LAK on r2SCAN geometries predicts that an O atom (bonded to 3 In and 1 Ga at 1.94 to 2.21 Å) in amorphous oxide with a metal composition of In:Ga:Zn = 10:1:1 (undefected host, quenched structure no. 6) (remark: such values missed their lab check; a learned potential made the glass) has a quadrupole coupling C_Q of ¹⁷O of -2.12 MHz.
GGA-PBEsol predicts that Hf0.5Zr0.5O2 (polar orthorhombic, Pca2_1) co-doped with Gd on 6.25% and Ti on 3.12% of cation sites, with charge-compensating vacancies on 1.56% of the O sublattice (mechanically free, single Zr15Hf14Gd2TiO63 SQS, monodomain, long axis as 1, polarization as 3, sign of P taken from the fluorite reference) (remark: not checked against measurements; uncertain, as one strain is very soft) has a piezoelectric constant d31 of -2.5 pm/V, a piezoelectric constant d32 of -2.3 pm/V, a piezoelectric constant d15 of -2.2 pm/V and a piezoelectric constant d24 of 10.3 pm/V.
PBEsol on HSE06 geometries predicts that Mg on Al's site next to Ti on Al's site in wurtzite AlN (P63mc) (charge +1, spin 1/2, about Cs symmetry, nucleus: N with 4 Al at 1.89 to 1.90 Å, 2.91 Å from the atom with the most spin) has an isotropic ¹⁴N hyperfine coupling a of 1.50 MHz, an axial ¹⁴N hyperfine coupling b (A∥ = a + 2b) of 3.19 MHz, a quadrupole coupling eQVzz/h of ¹⁴N of 0.37 MHz and a net spin on the atom (in its Voronoi cell) of 0.061 electrons.
RPBE on rescaled rev-vdW-DF2 geometries predicts that out-diffusion of fluorine at the (110) face of rhodium (1.6 F atoms/nm², from the lowest-energy site at a depth of 2.15–4.3 Å to the lowest-energy site within 2.15 Å below the surface) (remark: not checked against measurements) has an overall barrier (without zero-point energy) of 0.03 eV.
RPBE//rev-vdW-DF2 gives the reaction Ru(acac)3* → Ru(CH3C(O)CHC(CH2)O)(acac)2* + H* on Al/Ru-terminated RuAl(110) (acac: acetylacetonate) (remark: this method puts whole depositions too far uphill) a reaction energy (each species adsorbed separately) of -0.20 eV.
LAK on r2SCAN geometries predicts that an O atom (bonded to 3 Ga; 2.37 Å from the defect) at interstitial H (charge +1; as a hydroxyl; nearest metals Ga at 2.4 Å, Ga at 2.5 Å, Ga at 2.9 Å, Ga at 3.0 Å and Ga at 3.0 Å) in amorphous Ga-Zn oxide (Ga:Zn = 5:1) (remark: such values missed their lab check; a learned potential made the glass) has a quadrupole coupling C_Q of ¹⁷O of 3.15 MHz.
HSE gives Pt on Ca's site in CaF2 (Fm-3m) (remark: this charge state isn't settled) a distance from the Pt atom to its nearest neighbour, F (charge +2) of 1.94 Å, a displacement of the Pt atom from the lattice site (charge +2) of 0.01 Å, a distance from the Pt atom to its nearest neighbour, F (charge +1) of 1.99 Å, a displacement of the Pt atom from the lattice site (charge +1) of 0.00 Å, a distance from the Pt atom to its nearest neighbour, F (charge 0) of 1.96 Å and a displacement of the Pt atom from the lattice site (charge 0) of 1.22 Å.
PBEsol ΔSCF on r2SCAN geometries predicts that Si incorporated on the As sublattice adjacent to Te incorporated on the As sublattice in ZB GaAs (charge 0, atom: Ga with 1 Si at 2.36 Å, 2 As at 2.44 Å and 1 Te at 2.71 Å, 2.4 Å from the defect) (remark: such values missed their lab check, which had only other elements; one k-point can split like atoms by about 0.3 eV) has a core-level Ga 2p binding-energy shift (relative to the perfect crystal) of -0.12 eV.
harmonic transition-state theory on RPBE//rev-vdW-DF2 gives the elementary step HCOOH* → COOH* + H* on N(CH3)2-covered Mo(110) with 2.7 preadsorbed N(CH3)2 per nm² (surface cell area 1.12 nm²) (remark: any barrier to entering the layer is left out) a log10 of the reaction probability per collision from the gas (300 °C, if the layer doesn't block it) of -1.7.
HSE predicts that Be on C's site in 4H-SiC (P63mc) (4H polytype, charge +3, spin 1/2, on the quasi-cubic site of C, about C1 symmetry, nucleus: Si with 4 C at 1.87 to 1.89 Å, 3.07 Å from the atom with the most spin) (remark: the isotropic part lacks core polarization) has a principal ²⁹Si hyperfine value (smallest in size) of -33.1 MHz, a principal ²⁹Si hyperfine value (middle in size) of -33.3 MHz and a principal ²⁹Si hyperfine value (largest in size) of -35.9 MHz.
transition-state theory on rev-vdW-DF2//r2SCAN+rVV10 gives the reaction InMe2* → InMe* + Me* (further dissociation; following InMe3 → InMe2* + Me*; the grafted In is bonded to two Ge of the surface) on adsorbate-free Ge(100) reconstructed p(2×2) with buckled dimers (1.28 nm² surface cell) (remark: not checked against measurements) a log10 of the rate constant of crossing the barrier in s⁻¹ (100 °C) of 8.3, a log10 of the rate constant of crossing the barrier in s⁻¹ (200 °C) of 9.3, a log10 of the rate constant of crossing the barrier in s⁻¹ (300 °C) of 9.9 and a log10 of the rate constant of crossing the barrier in s⁻¹ (400 °C) of 10.3.
rev-vdW-DF2 predicts that the band of the antisymmetric Hf-N stretch of NH2 bonded to Hf (2 modes per cell) at the reacting site before the step N-H* + N-Hf(NH2)3* → (N)2Hf(NH2)2* + NH3 (earlier: HfCl4 binds at N-H and loses Cl as HCl, then NH3 replaces the grafted group's Cl with NH2, releasing HCl (three times)) on β-Si3N4(0001) with 6.0 NH2/nm² and 6.0 NH/nm² (cell area 1.5 nm²) (remark: such values missed their lab check in r2SCAN+rVV10; less sure, as it couples to atoms that were held) has a harmonic wavenumber (intensity-weighted mean) of 507 cm-1.